Simulation summary

Experimentally, unstrained CoPd (phase not stated) has an ordered moment of 1.97 μB (for Co, neutron diffraction). Within RPBE, CoPd (space group R-3m) (-1% uniaxial strain along [0001]) is found to have a density of states within about 0.2 eV of the Fermi level of 1.081 states/eV per atom, a mean Fermi velocity of 3.543 10⁵ m/s, a spin polarisation near the Fermi level of -75.41 % and a largest spin moment on one atom of 1.901 μB.
cubic Ti5W3 (space group Im-3m) was studied in AM05, where its density of states within about 0.2 eV of the Fermi level equals 1.678 states/eV per atom.
Within DFT-PBE, La2CoNiSe6 (space group R-3) is found to have a density of states within about 0.2 eV of the Fermi level of 0.581 states/eV per atom, a spin polarisation near the Fermi level of -14.27 % and a largest spin moment on one atom of 0.414 μB.
Within DFT-PBEsol, monoclinic Ti4PtZn (space group C2/m) (at the lattice parameters of Zr4PtZn) is found to have a density of states within about 0.2 eV of the Fermi level of 0.955 states/eV per atom.
orthorhombic HfZrN (space group Cmmm) (at the lattice parameters of HfTiN) was studied in DFT-PBE, where its density of states within about 0.2 eV of the Fermi level equals 0.466 states/eV per atom.
hexagonal TaWSe4 (space group P-6m2) (under uniaxial strain of -1% in the [11-20] direction) was studied in PBE+D3(BJ), where its density of states within about 0.2 eV of the Fermi level equals 0.430 states/eV per atom, its energy relative to the unstrained cell equals 1.155 meV/atom and its uniaxial stress, positive in tension equals -1.709 GPa.
Within DFT-PBE, monoclinic Ta2Ru2IrCo3 (space group C2/m) ((001)-plane biaxial strain: +0.75%) is found to have a density of states within about 0.2 eV of the Fermi level of 0.972 states/eV per atom.
orthorhombic copper gallium oxide (space group Cmmm) (initial structure: Cmmm, form 1) was studied in PBE+D4 (remark: doubtful), where its density of states within about 0.2 eV of the Fermi level equals 0.256 states/eV per atom and its spin polarisation near the Fermi level equals -70.54 %.
Within LDA+SOC, a nanosheet of titanium disulfide is found to have a density of states within about 0.2 eV of the Fermi level of 0.139 states/eV per atom.
Within DFT-PBEsol, hexagonal barium titanium sulfide (space group P6_3/mmc) is found to have a density of states within about 0.2 eV of the Fermi level of 0.255 states/eV per atom.
CoPtGeSi (space group Pm) was studied in DFT-PBE, where its density of states within about 0.2 eV of the Fermi level equals 0.229 states/eV per atom.
Within DFT-PBEsol, hexagonal titanium monosulfide (space group P-6m2) (uniaxial ε_[0001] = +2%, ε⊥ = 0) (remark: doubtful) is found to have a density of states within about 0.2 eV of the Fermi level of 0.183 states/eV per atom.
Within DFT (LDA), hexagonal LaIr3Si2 (space group P6/mmm) is found to have a density of states within about 0.2 eV of the Fermi level of 0.314 states/eV per atom.
Within DFT-PBE, orthorhombic FeCoB2 (space group Imma) is found to have a density of states within about 0.2 eV of the Fermi level of 0.575 states/eV per atom, a spin polarisation near the Fermi level of -30.09 % and a largest spin moment on one atom of 1.230 μB.
cubic titanium nitride (space group Fm-3m) (at the lattice parameters of HfN) was studied in DFT-PBEsol, where its density of states within about 0.2 eV of the Fermi level equals 0.540 states/eV per atom and its mean Fermi velocity equals 5.832 10⁵ m/s.
Within PBE+D3(BJ), BiSbTe3 (space group Cm) (at 1 GPa) (remark: doubtful) is found to have a density of states within about 0.2 eV of the Fermi level of 0.069 states/eV per atom.
1T-tantalum disulfide (space group P-3m1) was studied in PBE+D3(BJ), where its density of states within about 0.2 eV of the Fermi level equals 0.473 states/eV per atom and its mean Fermi velocity equals 5.506 10⁵ m/s.
orthorhombic PdNiGeSi (space group Pmc2_1) (biaxially strained by +2% in the (001) plane, cell otherwise fixed) was studied in DFT-PBE, where its density of states within about 0.2 eV of the Fermi level equals 0.311 states/eV per atom, its energy relative to the unstrained cell equals 9.787 meV/atom and its mean in-plane stress, positive in tension equals 5.153 GPa.
trigonal InGa2Bi3 (space group P3m1) was studied in DFT-r2SCAN, where its density of states within about 0.2 eV of the Fermi level equals 0.080 states/eV per atom.
Within PBE+SOC, rhombohedral ordered CsBa1.5Sr1.5 (space group R3m) is found to have a density of states within about 0.2 eV of the Fermi level of 1.672 states/eV per atom.
tetragonal BaNiS2 (space group P4/nmm) was studied in DFT-r2SCAN, where its density of states within about 0.2 eV of the Fermi level equals 0.410 states/eV per atom.
HgTe (space group Fm-3m) (on the lattice of SrTe) was studied in DFT (LDA), where its density of states within about 0.2 eV of the Fermi level equals 0.828 states/eV per atom, its mean Fermi velocity equals 5.980 10⁵ m/s, its elastic constant C11 equals 0.01 GPa, its elastic constant C12 equals 11.16 GPa and its elastic constant C44 equals 12.81 GPa.
Within DFT-PBE, tetragonal SrMnIn2 (space group P4/nmm) (at the lattice parameters of SrMnBi2) is found to have a density of states within about 0.2 eV of the Fermi level of 0.934 states/eV per atom and a largest spin moment on one atom of 3.515 μB.
trigonal vanadium diselenide (space group P-3m1) (external pressure of 3 GPa) was studied in rev-vdW-DF2, where its density of states within about 0.2 eV of the Fermi level equals 0.788 states/eV per atom and its mean Fermi velocity equals 3.077 10⁵ m/s.
Within PBE+D3(BJ), trigonal ordered OsSe1.5Te0.5 (space group P3m1) is found to have a density of states within about 0.2 eV of the Fermi level of 0.738 states/eV per atom.
Within DFT-PBE, tetragonal Pb2ZrRuO6 (space group P4/mmm) is found to have a density of states within about 0.2 eV of the Fermi level of 0.353 states/eV per atom, a spin polarisation near the Fermi level of -32.19 % and a largest spin moment on one atom of 1.163 μB.
Within DFT-PBEsol, Ni8CO (space group P4/mmm) is found to have a density of states within about 0.2 eV of the Fermi level of 1.341 states/eV per atom, a spin polarisation near the Fermi level of -41.39 % and a largest spin moment on one atom of 0.643 μB.
monoclinic TaSnSe4 (space group P2/m) (at the lattice parameters of TaSnS4) was studied in r²SCAN+rVV10, where its density of states within about 0.2 eV of the Fermi level equals 0.322 states/eV per atom.
Within TPSS, rhombohedral ordered Ge0.125Si0.875 (space group R3) is found to have a density of states within about 0.2 eV of the Fermi level of 0.098 states/eV per atom.
Within DFT-PBE, hexagonal HfAgGe (space group P-62m) (external pressure of 2 GPa) is found to have a density of states within about 0.2 eV of the Fermi level of 0.620 states/eV per atom.
Within DFT-PBEsol, CuGaSe2 (space group P4/mmm) (+3% uniaxial strain along [001], other dimensions held) is found to have a density of states within about 0.2 eV of the Fermi level of 0.422 states/eV per atom, a mean Fermi velocity of 7.334 10⁵ m/s and an energy relative to the unstrained cell of 6.643 meV/atom.
α-tungsten monoboride (space group I4_1/amd) ((001)-plane biaxial strain: -1.6%) was studied in DFT-PBEsol, where its density of states within about 0.2 eV of the Fermi level equals 0.298 states/eV per atom, its energy relative to the unstrained cell equals 10.47 meV/atom and its mean in-plane stress, positive in tension equals -10.31 GPa.